Simulation summary

tetragonal Ru$_{2}$Co$_{2}$PtNi [#123] by DFT-PBEsol -> electronic density of states near the Fermi level (within about 0.2 eV) 1.533 states/eV per atom, spin polarization around the Fermi energy -27.34 %, maximum atom-resolved spin moment 1.372 μB
hexagonal AlSe [#194] by PBEsol+D3(BJ) -> E$_{form}$ -0.43 eV per atom